Simulation summary

A surface Ti atom (bonded to 8 Si, and to Cl and Zr of the adsorbate; level with the adsorbate-free surface's top heavy atom; one of 2 alike) beside intact adsorbed ZrCl4 on bare C54-TiSi2(001) (coverage 0.64 per nm²) was studied in PBEsol ΔSCF on r2SCAN+rVV10 geometries (remark: its lab check passed, but had no case like this; the thin slab distorts; the surface is metastable, as it has a lower form; partly dissociated, with a bond stretched by over 18%; its calibration, in a metal, may not carry over), where its EB(Ti 2p3/2) (EF = 0, calibrated to one experimental line) equals 453.92 eV.
A surface Ti atom (bonded to 5 N, and to O and Mo of the adsorbate; 0.1 Å above the adsorbate-free surface's top heavy atom) beside the adsorbed product of the step MoO2Cl2 → MoO2Cl* + Cl* on TiN(100) (clean surface) (adsorption density 0.86 nm⁻²) was studied in PBEsol ΔSCF on r2SCAN+rVV10 geometries (remark: its lab check passed, but had no case like this; its calibration, in a metal, may not carry over; the product may have lower forms), where its EB(Ti 2p3/2) (EF = 0, calibrated to one experimental line) equals 454.80 eV.
A Ti atom (bonded to 5 N at 2.03 to 2.12 Å; 2.2 Å from the defect's centre; 2.1 Å into the electrode from the electrode's outer plane) at an N vacancy (4.2 Å into the electrode from the electrode's outer plane) in a stack of TiN(001)/amorphous HfO2/TiN(001) was studied in r2SCAN ΔSCF (remark: atoms' shifts narrowly missed their lab check; one small model of the interface; the stack has a lower, rebuilt form), where its EB(Ti 2p3/2) relative to EF, calibrated to one measured peak equals 454.80 eV and its Ti 2p core-level shift relative to the mean binding energy inside the defect-free electrode equals -0.38 eV.
A surface Ti atom (bonded to 5 O, and to O of the adsorbate; 0.7 Å below the adsorbate-free surface's top heavy atom) beside intact adsorbed MeOH on bare anatase TiO2(101) (coverage 0.86 per nm²) was studied in PBEsol ΔSCF on r2SCAN+rVV10 geometries (remark: its calibration, in a metal, may not carry over; less sure for a transition metal in a compound), where its binding energy Eb of the titanium 2p3/2 level with respect to the vacuum level of the surface without adsorbates (calibrated to one measured line) equals 463.02 eV.